r2SCAN run on Bi1 Ga1 O3 (#167) finished: electron effective mass = 0.45 m_e
PBE+D3(BJ) run on Bi2Sb4Se2Te7 (Cm), -3% biaxial strain in the (100) plane finished: longest distance from Sb to its first shell of neighbours = 3.204 Å, strain normal to the (100) plane = 1.837 %
SevenNet-0+D3(BJ) (machine-learned potential) run on Ge1 Se6 Sn2 (#162) finished: volume = 25.3 Å³/atom
PET-OMAD-S (machine-learned potential) run on Hf2Zr3N5 (R-3m) finished: lowest optical phonon at the zone centre (negative if imaginary) = 95.14 cm⁻¹
RPBE run on CoFe (Fd-3m) (remark: doubtful: it includes the strain energy of another functional's geometry) finished: energy relative to the R-3m order = 25.95 meV/atom
PBE run on Pt1 Rh1 (#166), +3.6% shear strain between [1-100] and [11-20] finished: density of states within about 0.2 eV of the Fermi level = 1.783 states/eV per atom, mean Fermi velocity = 4.074 10⁵ m/s, energy relative to the unstrained cell = 5.504 meV/atom, shear stress = 3.435 GPa
HSE06 run on As1 Pb2 S6 Sc1 (#225) finished: calculated band gap = 0.00 eV
PET-OMAD-S (machine-learned potential) run on ZrTaC2 (R-3m) finished: formation energy = -0.89 eV/atom